Calculated properties

HISS predicts that an interstitial O2 molecule in amorphous InGaZnO4 of low density (5.53 g/cm³) (at a site beside a void where it rests at charge 0 as a triplet O2 molecule, with O bonded to no metal, and O bonded to no metal) (remark: a learned potential made the glass; not checked against measurements, and a related check on crystals missed; one site in one model) has an effective correlation energy U of -0.68 eV.